Computed values

We ran Boltzmann equation in PET-OMat, on a structure that the potential relaxed and DFT didn't on TaCu2BiO6 (No. 61) (temperature: 300) and found that its ratio of coherences' conductivity κ_C to total lattice thermal conductivity at 300 K (Boltzmann equation, machine-learned force field) is 25.94 %, its 4-phonon scattering normalised by total scattering for heat-transporting modes at 300 K (phonon Boltzmann equation, MLFF) is 7.6 %, its phonon MFP at 50% of cumulative κ_L at 300 K from the Boltzmann transport equation with an MLIP is 26.2 nm, its κ_L along a at 300 K (MLIP, BTE) is 1.33 W/m·K, its lattice thermal conductivity along the b axis at 300 K from the Boltzmann transport equation with a machine-learning potential is 1.20 W/m·K and its lattice thermal conductivity along the c axis at 300 K (BTE, MLIP) is 1.67 W/m·K.

When MoIn6O12 (No. 148) is calculated with r2SCAN, the phonon thermal conductivity κ_ph in the direction where it is highest, from the Boltzmann equation with r2SCAN at 300 K is 2.48 W/m·K.

We ran r2SCAN+rVV10 on ZrNbVWO10 (P2) and found that its crystal density is 5.07 g/cm³, its energy above the convex hull of competing phases is 88 meV atom⁻¹ and its crystal binding energy relative to isolated atoms is 6.66 eV per atom.

We ran r2SCAN on Ni16Ti6Si7 G-phase and found that its net spin moment is 0.0 μB per atom.